Simulation summary

| formula | space group | method | result | experiment |
|---|---|---|---|---|
| CeCoAl4 | Pmma | DFT-r2SCAN | largest atomic moment 0.91 μB; magnetisation 0.12 T; size of the spin polarisation at Fermi level 72 %; lead of parallel spins over the best other order 2 meV per magnetic atom | - |
| Cs2RhS2 | Ibam | r2SCAN+rVV10 | formation energy -0.84 eV per atom | - |
| WNBr3 | Cmc21 | r2SCAN+rVV10 | density 4.91 g/cm³; energy above competing phases 31 meV/atom; cohesive energy 4.07 eV/atom | - |
| NaBaAs | P63/mmc | r2SCAN+rVV10 | volume 29.8 Å³ per atom | - |
| KLaAg2Te4 | I4mm | r2SCAN+rVV10 | density 6.41 g/cm³; energy above competing phases 53 meV/atom; cohesive energy 3.57 eV/atom; states at Fermi level 0.14 per eV per atom | - |
| LuCo3Si2 | P6/mmm | DFT-PBE | density 8.47 g/cm³; cohesive energy 5.43 eV/atom; states at Fermi level 0.42 per eV per atom | - |
| KAlH4 | I41/a | DFT-PBE | theoretical least direct gap 5.03 eV | - |
| stannite-type Cu2HgSnTe4 | - | DFT-r2SCAN | density 6.56 g/cm³; energy above competing phases 0 meV/atom; cohesive energy 2.76 eV/atom; states at Fermi level 0.028 per eV per atom | density 6.7539 g/cm³ (tetragonal, calculated from lattice parameters, X-ray diffraction) |
| Rb3La2Ta3O12 | P1 | DFT-r2SCAN | density 7.00 g/cm³; cohesive energy 6.45 eV/atom | - |
| Rb4Mn3F11 | Cmmm | r2SCAN+U | density 3.99 g/cm³; energy above competing phases 19 meV/atom | - |
| NaAgBr2 | P4/mmm | DFT-HSE06 | theoretical band gap 2.37 eV | - |
| V3Tc2F15 | R32 | r2SCAN+U | largest atomic moment 2.08 μB; magnetisation 0.08 T; size of the spin polarisation at Fermi level 100 % | - |
| Zr2Au | I4/mmm | DFT-PBE | shear modulus 45 GPa; Young's modulus 119 GPa | - |
| ScSBr | Pmmn | DFT-PBE | volume 29.9 Å³ per atom | - |
| TlV5Se8 | Cm | DFT-r2SCAN | largest atomic moment 1.89 μB; magnetisation 0.39 T; lead of parallel spins over the best other order 3 meV per magnetic atom | - |
| Fe3CoB4 | Pm | DFT-PBE | theoretical band gap 0.00 eV | - |
| Pd2Cu5Sn | P4/mmm | DFT-r2SCAN | density 9.94 g/cm³; energy above competing phases 93 meV/atom; cohesive energy 3.97 eV/atom; states at Fermi level 0.35 per eV per atom | - |
| Na2H(OH) | P2/m | DFT-PBE | formation energy -0.84 eV per atom | - |
| PdTa2S6 | C2/m | DFT-r2SCAN | density 5.92 g/cm³; energy above competing phases -29 meV/atom; cohesive energy 5.17 eV/atom; states at Fermi level 0.06 per eV per atom | - |
| Tl2AgVS4 | C2/c | r2SCAN+rVV10 | shear modulus 7 GPa; Young's modulus 19 GPa | - |
| KCoO2 | Ima2 | r2SCAN+U | density 3.49 g/cm³; energy above competing phases 50 meV/atom | KCoO2 (tetragonal, P4/nmm): density 3.65 g/cm³ (powder, directly measured, not X-ray density) |
| Re2B3 | P63/mmc | DFT-PBE | bulk modulus 343 GPa | - |
| Mg2Ti3N5 | P-1 | DFT-r2SCAN | volume 9.7 Å³ per atom | - |
| MnOsF6 | R-3 | DFT-r2SCAN | formation energy -2.27 eV per atom | - |
| Bi2Ge3Te6 | R-3m | r2SCAN+rVV10 | density 7.01 g/cm³; energy above competing phases 43 meV/atom; cohesive energy 3.07 eV/atom | density 7.111 g/cm³ (trigonal, X-ray density) |
| CsNa2Au3Bi2 | R-3m | r2SCAN+rVV10 | volume 29.1 Å³ per atom | - |
| K2AlIO6 | Fm-3m | DFT-PBE | formation energy -1.29 eV per atom | - |
| MgS2O7 (magnesium disulfate) | P21/c | DFT-r2SCAN | net magnetic moment 0.00 μB per atom | - |
| YAlF6 | R-3 | r2SCAN0 | formation energy -4.26 eV per atom | - |
| PrNi3Ge2 | P6/mmm | DFT-PBE | bulk modulus 124 GPa | - |
| LiCN (lithium cyanide) | Pmmn | DFT-HSE06 | formation energy -0.20 eV per atom | LiCN (Pnma): formation enthalpy -121 kJ/mol |
| TlYSe4 | P4/nbm | DFT-r2SCAN | density 6.22 g/cm³; energy above competing phases 20 meV/atom; cohesive energy 3.78 eV/atom | - |